Computed values

At the HSE06 level, a Ta-on-Li antisite in LiTa3O8 (C2/c, No. 15) shows a (4+/3+) defect level above the top of the valence band of 3.98 eV, a (4+/3+) defect level below the bottom of the conduction band of 1.00 eV, a (3+/2+) defect level above the top of the valence band of 4.03 eV and a (3+/2+) defect level below the bottom of the conduction band of 0.95 eV.
At the r2SCAN level, the vacancy–C complex (Vac_{O}–C_{O}) in baddeleyite-type hafnium dioxide (remark: at or just beyond a band edge in HSE06) shows a (2-/3-) defect level above the top of the valence band of 4.98 eV.
At the r2SCAN with HSE06 band edges level, O vacancy in Ba2BiSbO6 (R-3) shows a (2+/0) defect level above the top of the valence band of 1.46 eV, a (2+/0) defect level below the bottom of the conduction band of 1.41 eV, a (0/2-) defect level above the top of the valence band of 2.56 eV and a (0/2-) defect level below the bottom of the conduction band of 0.31 eV.
At the HSE06 level, a Mg atom occupying a Ga lattice site in CuGa2AsS2 (I-4m2, No. 119) shows a (0/-) defect level above the top of the valence band of 0.07 eV and a (0/-) defect level below the bottom of the conduction band of 1.09 eV.